DFT results

Compound & Symmetry & Case & Theory & V/N [Å³/atom] \\
\hline
ordered Ga0.5Al0.5As & P-4m2, #115 & (001) biaxial strain, ε = -1.5% & r2SCAN+D3(BJ) & 22.2 \\